DFT results

- ordered Hf$_{0.5}$Zr$_{0.5}$O$_{2}$ (space group Pc, monoclinic), Cr$_\text{Hf}$ defect, overall spin moment 1 μB when the defect charge is +1, 2 μB when it is 0: DFT-r2SCAN (remark: the host also self-traps holes; from an extrapolated curve; such barriers missed their lab check, and real ones can be far lower) height of the crossing point above the initial-state minimum in the configuration coordinate diagram, hole capture at q = 0 0.02 eV, nonradiative hole capture barrier in the Marcus approximation, charge state 0 before capture 0.02 eV
- monoclinic HfO$_{2}$, N$_\text{O}$-N$_\text{O}$ pair, at O sites with 3 Hf neighbors (average 2.08 Å) and 3 Hf neighbors (average 2.08 Å), spin moment 1 μB in the +3 charge state and 2 μB in the +2 charge state, with the +3 charge state in a metastable structure: DD-r2SCAN (remark: it has rearranged away from the named sites; the spin is unsure; the host also self-traps holes; such barriers missed their lab check, and real ones can be far lower) height of the crossing point above the initial-state minimum in the configuration coordinate diagram, hole capture at q = +2 0.17 eV, nonradiative hole capture barrier in the Marcus approximation, charge state +2 before capture 0.13 eV